Computed values

LDA gives an isolated sheet of PbSe (space group Cmcm) (2-layer) an ionization potential of 4.75 eV.

PBE+D3 predicts that an isolated sheet of romarchite (SnO) (4-layer) has an ionization potential of 4.26 eV. In the lab, SnO (P4/nmm) shows an ionisation energy of 4.65 eV (film, p-type, measured in air, photoelectron spectroscopy in air).

PBE gives ordered Zr₀.₅Ti₀.₅O₂(100) surface (space group P2₁) (film thickness 9.9 Å) an ionization potential of 7.26 eV.

PBE predicts that ordered Ga₀.₂Al₀.₈As(100) surface (space group Imm2) (film thickness 6.0 Å) has an ionization potential of 5.27 eV.

r2SCAN gives the (0001) surface of corundum-type In2O3 (space group R-3c) (9.8 Å film) an ionization potential of 6.55 eV. Experimentally, In2O3 (Ia-3) has an ionisation energy of 8.15 eV.

PBEsol predicts that ordered Sn₀.₅Si₀.₅O₂(100) surface (space group I4̄) (film thickness 5.3 Å) has an ionization potential of 7.74 eV.

r2SCAN predicts that an isolated sheet of ordered Sn₀.₅Ge₀.₅Sb₂Te₄ (space group P2/m) (2-layer) has an ionization potential of 4.64 eV.

r2SCAN predicts that ordered GaP₀.₅Sb₀.₅(112̄0) surface (space group P3m1) (film thickness 8.1 Å) has an ionization potential of 5.15 eV.

PBE predicts that a film, in (100) orientation, of ZrO₂ (about 9 Å thick, with hafnium in place of the outermost zirconium) has an ionization potential of 5.09 eV.

LDA predicts that the (110) surface of AlN (space group F-43m) (7.8 Å film) has an ionization potential of 5.75 eV. When AlN (P63mc) is measured, the ionisation energy is 9.5 eV (air-exposed epitaxial film, unchanged after sputter and anneal, synchrotron ARUPS).

PBE predicts that Ge(001) surface (slab thickness 10.1 Å, H-passivated) has an ionization potential of 4.78 eV.

r2SCAN+D3(BJ) predicts that an isolated sheet of ordered W₀.₅Mo₀.₅STe (space group Cm) (1 layer thick) has an ionization potential of 5.22 eV.

HSE06@PBE gives an isolated sheet of ZrSn₂S₆ (space group C2/m) (1 layer thick) an ionization potential of 7.23 eV.

LDA gives the (0001) surface of alpha-quartz SiO2 (space group P3221) (5.5 Å film) an ionization potential of 8.55 eV. Measurements on SiO2 (amorphous) find an ionisation energy of 9.4 eV.

BLYP gives the (001) surface of InI (space group Cmcm) (7.0 Å film) an ionization potential of 4.99 eV.

PBEsol predicts that LaLuO₃(100) surface (space group P2₁/m) (film thickness 11.9 Å) has an ionization potential of 5.27 eV.

LDA gives an isolated sheet of FeOCl-type ZrNI (2-layer) an ionization potential of 6.05 eV.

WC gives ordered Ge₀.₅Si₀.₅O₂(110) surface (space group C222₁) (film thickness 15.0 Å) an ionization potential of 8.27 eV.

r2SCAN gives ordered Al₀.₂Sc₀.₈N(100) surface (space group I4/m) (film thickness 3.5 Å) an ionization potential of 3.98 eV.

HSE06+D3(BJ) predicts that Nb₂S₅(100) surface (space group C2) (film thickness 19.5 Å) has an ionization potential of 6.85 eV.

LDA predicts that ordered Hg₀.₅Zn₀.₅Se₀.₅Te₀.₂₅S₀.₂₅(112̄0) surface (space group R3m) (film thickness 4.3 Å) has an ionization potential of 5.76 eV.

vdW-DF-cx predicts that ordered AlP₀.₆As₀.₄(100) surface (space group Imm2) (film thickness 5.9 Å) has an ionization potential of 5.53 eV.

revPBE predicts that the (010) surface of GeSiN2O (space group Cc) (11.2 Å film) has an ionization potential of 6.45 eV.

HSE06 predicts that the (11-20) surface of Si2GeSn (space group P3m1) (8.2 Å film, hydrogen-capped) has an ionization potential of 5.14 eV.